{"compound": "amorphous HfO2 with 6.7 OH/nm²", "system": "reaction O-H* + InMe3 → O-InMe2* + CH4 (InMe3 = trimethylindium) at a full inhibitor layer of aniline (bound by aniline + OH* → C6H6N* + H2O; 4.2 per nm²), slab cell with a surface area of 1.19 nm²", "method": "r2SCAN+rVV10", "remark": "not checked against measurements; one patch of a glass that a learned potential made", "saddle-point energy relative to the isolated reactants [eV]": 0.71, "surface reaction barrier starting from the adsorbed state [eV]": 1.38, "transition-state destabilization by the inhibitor (positive if raised), inhibited minus uninhibited surface at their respective best sites [eV]": 1.54, "ΔE_rxn (separated reactants → adsorbed products) [eV]": -1.06, "reaction energy from the separated reactants to the separated products [eV]": -1.61}
{"compound": "clean W(110)", "system": "reaction Ru(tmm)(CO)3 → C7H5O3Ru* + H* (by C-H scission; Ru(tmm)(CO)3 = tricarbonyl(trimethylenemethane)ruthenium) at a full inhibitor layer of ethanol (bound by EtOH → C2H5O* + ½ H2; 6.7 per nm²), slab cell with a surface area of 1.48 nm²", "method": "rev-vdW-DF2//r2SCAN+rVV10", "remark": "not checked against measurements; the inhibitors move aside, over an unknown barrier; the top may be a constrained point on the way into the layer", "saddle-point energy relative to the isolated reactants [eV]": 2.79, "transition-state destabilization by the inhibitor (positive if raised), inhibited minus uninhibited surface at their respective best sites [eV]": 7.79}
{"compound": "bare TiN(100) slab", "system": "reaction RuO4 → RuO3* + O* at a full inhibitor layer of methanesulfonic acid (bound by MeSO3H → CH3SO3* + ½ H2; 5.6 per nm²), slab cell with a surface area of 1.78 nm²", "method": "r2SCAN+rVV10", "remark": "not checked against measurements; from a constrained structure, not a true saddle; its electronic state is in doubt", "saddle-point energy relative to the isolated reactants [eV]": 3.26, "transition-state destabilization by the inhibitor (positive if raised), inhibited minus uninhibited surface at their respective best sites [eV]": 10.25}
{"compound": "bare Cu(111)", "system": "reaction Mn(EtCp)2 → Mn(EtCp)* + EtCp* (Mn(EtCp)2 = bis(ethylcyclopentadienyl)manganese), 0.88 nm² cell", "method": "RPBE//r2SCAN+rVV10", "remark": "r2SCAN+rVV10 missed its lab check on barriers; crowded by its periodic images; the gas's spin state is unsure", "saddle-point energy relative to the isolated reactants [eV]": 1.18}